Calculated properties

According to r2SCAN, the (101) surface of Pt4NiAg (P4/mmm) (8.0 Å film) has a mean distance to the nearest neighbour of 2.620 Å, a distance between the film's outermost nuclei of 6.938 Å and a shortest distance between two atoms of 2.529 Å.
According to PBEsol, In$_3$ZrHf$_3$ (No. 176) has a density of states within about 0.4 eV of the Fermi level of 0.719 states/eV per atom.
At the SevenNet-l3i5 (machine-learned potential) level, $\mathrm{Br_{Se}}$ (site 1 of 6) in WTaSSe$_3$ (No. 8) (1 out of 12) (remark: doubtful: it includes the strain energy of another functional's geometry) shows a substitution energy of 0.06 eV.
At the r2SCAN level, ZnCoSr$_3$O$_6$ (No. 167) shows a largest spin moment on one atom of 0.747 μB.
At the r2SCAN level, the Y$_2$TeSe (110) surface (No. 99) (5.8 Å thick film) (remark: doubtful) shows a work function of 3.12 eV.
According to PBEsol, ZrMo6P4 (P-6m2) has a density of states within about 0.4 eV of the Fermi level of 0.696 states/eV per atom.
At the PBEsol level, Ba$_2$HgAsBi (No. 36) shows a lattice constant a of 4.775 Å, a lattice constant b of 17.25 Å, a lattice constant c of 8.367 Å, a density of 7.317 g/cm³, a mean distance to the nearest neighbour of 3.013 Å and a shortest distance between two atoms of 2.795 Å.
At the r2SCAN level, a neutral Ga-on-Ir antisite in Ti3Ir2CuGaAl2 (Amm2) (27-atom cell) shows a density of states within about 0.4 eV of the Fermi level of 0.528 states/eV per atom.
According to r2SCAN, $\mathrm{Te_{S}}$ (site 2 of 2) in a sheet of ZrS$_2$I$_2$ (1 out of 12) has a substitution energy of 0.80 eV.
According to PBEsol, the (001) surface of LaNiAu2 (Cmcm) (7.5 Å film) has a density of states within about 0.2 eV of the Fermi level of 0.642 states/eV per atom.
At the PBEsol level, the VMg$_4$O$_5$ (001) surface (No. 87) (6.4 Å thick film) (remark: not the ground state) shows a surface energy of 1.05 J/m².
At the HSE06 level, the Ga$_2$InNi$_2$ (10-10) surface (No. 164) (11.0 Å thick film) (remark: doubtful: it includes the strain energy of another functional's geometry) shows a surface energy of 1.56 J/m².
According to HSE06, the ZnCa$_3$Sr (010) surface (No. 8) (6.2 Å thick film) has a density of states within about 0.2 eV of the Fermi level of 0.947 states/eV per atom.
According to PET-OMat-S (machine-learned potential), the PbSr$_2$ (010) surface (No. 62) (10.9 Å thick film) has a surface energy of 0.48 J/m².
At the PBEsol level, WMoGe2Si2 (Amm2) shows a volume of 14.1 Å³ per atom.
According to LDA, the Ir$_5$TiSc$_4$ (110) surface (No. 123) (8.7 Å thick film) (remark: doubtful: it includes the strain energy of another functional's geometry) has a surface energy of 2.45 J/m².